compound & symmetry & system & functional & strain perpendicular to the (001) plane [%] \\
\hline
NbO2 & I41/a & +0.75% biaxial strain in the (001) plane & DFT (PBEsol) & -0.644 \\
K2NaCl3 & I4/mmm & -2% biaxial strain in the (001) plane & DFT (PBE) & 0.763 \\
Ba2TiSnO6 & P4/mmm & biaxially strained by +0.75% in the (001) plane & DFT (PBE) & -0.514 \\
CoSn2 & I4/mcm & biaxially strained by +3% in the (001) plane & DFT (PBEsol) & -1.641 \\
NiAu2O4 & I41/a & biaxially strained by +1% in the (001) plane & DFT (PBE) & -0.947 \\
tetragonal WSi2 & I4/mmm & -1.2% biaxial strain in the (001) plane & DFT (PBEsol) & 0.461 \\
La2ScAlO6 & I4/m & +1% biaxial strain in the (001) plane & DFT (r2SCAN) & -0.631 \\
Sr2RuNbO6 & I4/m & +0.8% biaxial strain in the (001) plane & DFT (PBEsol) & -0.514 \\
WNbCo6 & P4/mmm & +2.4% biaxial strain in the (001) plane & DFT (r2SCAN) & -2.203 \\
HfZrGe2O8 & I-4 & biaxially strained by +1.5% in the (001) plane & DFT (PBEsol) & -1.201 \\
Ba2ZrTiO6 & P4mm & biaxially strained by +1% in the (001) plane & DFT (PBE) & -0.802 \\
CuO & P42/mmc & biaxially strained by +1% in the (001) plane & DFT (LDA) & -0.780 \\
ScCo6InN2 & P4/mmm & -3% biaxial strain in the (001) plane & DFT (PBEsol) & 2.533 \\
Cu4O3 & I41/amd & -4.5% biaxial strain in the (001) plane & DFT (PBE) & 4.708 \\
Fe2Pt3Pd3 & P4mm & biaxially strained by -0.75% in the (001) plane & DFT (PBE) & 0.936 \\
tetragonal Mo2B & I4/mcm & +1% biaxial strain in the (001) plane & DFT (r2SCAN) & -0.827 \\
SrPbRu2O6 & I-42m & biaxially strained by +0.5% in the (001) plane & DFT (PBE) & -0.447 \\
PtFeCo3Ni3 & P4mm & biaxially strained by -1.5% in the (001) plane & DFT (PBE) & 1.917 \\
Si5C3Ge2 & I-4m2 & biaxially strained by +3% in the (001) plane & DFT (r2SCAN) & -2.471 \\
In2AlSbAs2 & I-4m2 & biaxially strained by -1% in the (001) plane & DFT (PBE) & 1.051 \\
YSc2InN4 & I-4m2 & biaxially strained by +2% in the (001) plane & DFT (PBE) & -1.336 \\
AgCuGa2Se4 & I-4 & biaxially strained by -2% in the (001) plane & DFT (PBE) & 2.489 \\
Co4FePt3 & I4/mmm & biaxially strained by +2% in the (001) plane & DFT (PBEsol) & -2.420 \\
Ba3ZrTi2O9 & P4mm & biaxially strained by -1.2% in the (001) plane & DFT (PBEsol) & 1.676 \\
tetragonal SiS2 & - & biaxially strained by +0.8% in the (001) plane & DFT (PBE) & -0.770 \\
RuPdGe & P4/nmm & biaxially strained by +3% in the (001) plane & DFT (PBE) & -3.812 \\
CsFe2SiAs & I4mm & biaxially strained by +1.5% in the (001) plane & DFT (PBEsol) & -1.695 \\
Pb2RuNbO6 & P4/mmm & biaxially strained by +1% in the (001) plane & DFT (PBE) & -0.600 \\
ordered W0.75Mo0.25O3 & P4 & biaxially strained by -1.5% in the (001) plane & DFT (PBEsol) & 0.521 \\
CsY2CAs & P4mm & biaxially strained by +0.5% in the (001) plane & DFT (PBE) & -0.302 \\
rutile-type ZrO2 & - & biaxially strained by -1.5% in the (001) plane & DFT (PBEsol) & 1.034 \\
tetrataenite (FeNi) & - & biaxially strained by +1% in the (001) plane & DFT (PBEsol) & -0.973 \\